First-principles data

Crystal; Symmetry; Method; Remark; CBM effective mass [m0]
CuZn2AlTe4; I-42m; PBEsol+U; -; 0.11
triclinic GaInAg₂SeTe₃; No. 1; HSEsol; -; 0.09
rhombohedral TaLaCa₂O₆; No. 148; r2SCAN; -; 0.78
BaCaMg4Sb2Bi2; Cm; r2SCAN; doubtful; 0.33
orthorhombic Zn₃CdSeS₃; No. 38; rMGGAC; -; 0.21
BaV2PdO8; P-3; vdW-DF2; -; 3.60
tetragonal Sr₄GeS₅; No. 79; PBEsol; -; 0.44
rhombohedral Bi₂Pb₂STe₄; No. 160; LDA; -; 0.18
monoclinic Zn₄SrBaO₆; No. 12; r2SCAN+D3(BJ); -; 0.31
tetragonal Ca₂SrNAs; No. 123; LDA; doubtful: the gap is so narrow that the bands may be inverted; 0.09
Al5P3As2; R3m; r2SCAN+D4; -; 0.32
tetragonal Cs₂GeF₄Br₂; No. 139; r2SCAN+SOC; -; 0.65
ZnSc2ZrN4; I-4; PBEsol; -; 4.28
rhombohedral HgCd₄Te₅; No. 160; TASK; -; 0.09
rhombohedral mercury(II) hexafluorosilicate; No. 148; r2SCAN+rVV10; -; 0.66
tetragonal HgCaC₄N₄S₄; No. 82; rVV10; -; 1.40
monoclinic In₂HgCu₂SeS₄; No. 8; HSE06; -; 0.11
trigonal Zn₂NaRbP₂; No. 164; r2SCAN; doubtful; 0.18
Li2Au2SnPbO4; C2; HSE06; -; 0.40
monoclinic Cd₂MgPClI₂; No. 6; PBEsol; -; 0.23
tetragonal CdAgAsS₄; No. 82; AM05; -; 0.22
tetragonal Cu₂AgPSe₄; No. 121; r2SCAN; -; 0.09
orthorhombic Sn₂ZrSiO₈; No. 35; r2SCAN; -; 0.36
rhombohedral Rh₂ZrHfP₂; No. 160; r2SCAN; -; 0.34
orthorhombic ZnCs₂I₃Cl; No. 71; r2SCAN+D4; -; 0.50
rhombohedral AlSc₅YN₇; No. 160; r2SCAN; -; 0.27
tetragonal CdSiSb₂; No. 122; r2SCAN; -; 0.04
orthorhombic Ga₃BP₄; No. 25; PBEsol; -; 0.39
trigonal NaKTeBr₆; No. 149; r2SCAN; doubtful; 1.52
monoclinic ThCdK₂Te₄; No. 10; MS0; -; 0.57
rhombohedral NbLu₂KO₆; No. 146; BLYP; doubtful; 3.71
tetragonal NaRaSF; No. 129; MS-PBEl; -; 0.32